Calculated properties

ωB97M-V/SMD//B3LYP-D4 with no outer waters run on aqueous [SiF4(OH)]⁻, trigonal bipyramidal, singlet finished: lowest Wiberg bond order from Si to F = 0.51, highest Wiberg bond order from Si to F = 0.58, Wiberg bond order from Si to hydroxide = 0.72